Computed values

SrMg(CO3)2 (R-3c)
functional: DFT-HSE06
calculated band-gap energy: 7.18 eV